Simulation summary

## Hf4SnS9Se in P3m1, at 8 GPa
HSE06+D3 results
calculated lowest direct bandgap: 2.120 eV
directional harmonic mean hole mass ⟨1/mh*⟩⁻¹: 0.350 m0

## CuSiPS in No. 160
PBE0 results
calculated lowest direct bandgap: 2.520 eV
median optical transition energy E_med: 6.279 eV

## NaAgGaBO4 in No. 82
MS1 results
calculated lowest direct bandgap: 2.523 eV

## CdMg3O4 in R-3m
r2SCAN results
calculated lowest direct bandgap: 2.999 eV

## Mg2Sc2O5 in P63/mmc, -4.5% uniaxial strain along [1-100], other dimensions held
r2SCANh results
calculated lowest direct bandgap: 4.892 eV

## CS2 (carbon bisulfide) in No. 136, under an applied pressure of 4 GPa
GW (G0W0 from r2SCAN) results
calculated lowest direct bandgap: 4.387 eV

## Pb6CdSnTe8 in No. 10
HSEsol results
calculated lowest direct bandgap: 0.875 eV

## C6H6N2O2S in No. 2
M05-2X results
calculated lowest direct bandgap: 6.499 eV

## Cd2Zn3STe4 in No. 160
HSE06 results
calculated lowest direct bandgap: 1.075 eV

## CF5NS2 in No. 2
PBEsol+D3 results
calculated lowest direct bandgap: 2.731 eV

## LuOF (lutetium oxide fluoride) in No. 166
HSE06 results
calculated lowest direct bandgap: 6.957 eV

## ordered Zr0.75Ti0.25Se2 in No. 65, +1.5% [010] uniaxial strain
sX-LDA results
calculated lowest direct bandgap: 0.265 eV

## CoAsO4 in No. 10
PBE0 results
calculated lowest direct bandgap: 5.172 eV

## SnC2N2Se2 in No. 2
DSH results
calculated lowest direct bandgap: 3.502 eV

## AlAsSiS in No. 156, +1% (0001) biaxial strain, out-of-plane dimension fixed
HSE06+D3 results
calculated lowest direct bandgap: 2.660 eV
directional harmonic mean hole mass ⟨1/mh*⟩⁻¹: 0.552 m0
median optical transition energy E_med: 5.830 eV
elastic strain energy: 2.265 meV/atom
average in-plane stress (tensile positive): 1.543 GPa

## Al6MoO12 in No. 148
DD-r2SCANH results
calculated lowest direct bandgap: 4.476 eV

## chloranil (C6Cl4O2)
SCAN0 results
calculated lowest direct bandgap: 3.506 eV

## ordered Hf0.75Zr0.25O2 in No. 115
LDA results
calculated lowest direct bandgap: 4.282 eV

## CO2 (carbon dioxide) in No. 15, under an applied pressure of 3 GPa
revM11 results
calculated lowest direct bandgap: 14.11 eV

## Hf2GeSiO8 in No. 82
HSE06@PBE results
calculated lowest direct bandgap: 6.744 eV

## Mg2AgF5 in No. 63, biaxially strained by +1% in the (001) plane
r2SCAN-L results
calculated lowest direct bandgap: 2.550 eV

## In6AlP7 in R3m
r2SCAN results
calculated lowest direct bandgap: 1.270 eV

## C4H7I2NTe2 in Cc
WC results
calculated lowest direct bandgap: 1.654 eV

## ordered InSe0.5S0.5 in No. 164
rev-vdW-DF2 results
calculated lowest direct bandgap: 0.420 eV